Calculated properties

* LiTl2LaCl6 [P21/c]: r2SCAN+rVV10 avg. Bader vol. (Li) 3.7 Å³, avg. Bader vol. (Tl) 31.3 Å³, avg. Bader vol. (La) 20.2 Å³, avg. Bader vol. (Cl) 31.8 Å³
* Cs3Te2S [P-62m, no. 189]: r2SCAN+rVV10 shortest S–S bond length 2.12 Å, shortest Te–Te bond length 2.79 Å, d_NN(Cs–S) 3.46 Å
* Mg3In5Ga3 [P-62m]: r²SCAN Ga 4p orbital occupancy per atom 2.3, barycentre of the filled part of the Ga 4p band referenced to the Fermi energy -3.32 eV
* AlCa2Ge2 [P4/mbm, no. 127]: r²SCAN Al 3p orbital occupancy per atom 2.5, barycentre of the filled part of the Al 3p band referenced to the Fermi energy -2.83 eV, Ge 4s orbital occupancy per atom 1.5, barycentre of the filled part of the Ge 4s band referenced to the Fermi energy -8.51 eV, Ge 4p orbital occupancy per atom 3.4, barycentre of the filled part of the Ge 4p band referenced to the Fermi energy -2.53 eV
* ordered BeSn0.5Ge0.5As2 [I-4, no. 82]: r²SCAN m_e* 0.37 m0
* ordered Zr0.5Ti0.5Zn2 [Pmmm, no. 47]: r²SCAN absolute value of eQV_zz/h at the titanium nucleus 34.9 MHz, frequency of the uppermost Ti NQR line 7.48 MHz
* Zn3Sc3C [Fd-3m, no. 227]: r²SCAN cell volume per atom 15.9 A^3/atom
* Sr5Al5Sn [P-6m2], 119Sn Mössbauer spectrum: r²SCAN Sn Mössbauer isomer shift with respect to CaSnO3 or SnO2 1.93 mm/s, nuclear quadrupole splitting of Sn -0.26 mm/s, principal component of the electric field gradient at the tin site 3.10 ×10²¹ V/m², Sn-site field-gradient asymmetry parameter 0.00
* C6H15ClN2S [P-1]: r2SCAN+rVV10 C11 22.5 GPa, C12 13.2 GPa, C13 9.4 GPa, C22 21.9 GPa, C23 4.6 GPa, C33 28.5 GPa
* CrBiS3 [P21/m, no. 11]: r2SCAN+rVV10 shifted to the HSE06 gap n(0) 3.26, high-frequency relative permittivity 10.6, 589 nm refractive index 3.62, long-wavelength Δn 0.432, birefringence value (Δn) at λ = 589 nm 0.147, direct-transition absorption onset at α = 1 × 10⁴ cm⁻¹ 1.21 eV
* Zn4Sc3La [P4/mmm, no. 123]: r²SCAN net spin moment 0.07 μ_B/atom
* GaCoFeNb [F-43m, no. 216]: r²SCAN (remark: metallic, and in good metals electrons carry most of the heat) bulk-to-shear modulus ratio 1.76, longitudinal acoustic velocity 5.96 km/s, v_t 3.38 km/s, average speed of sound 3.76 km/s, Debye temperature 474 K, minimal lattice thermal conductivity (k_min) 1.3 W m-1 K-1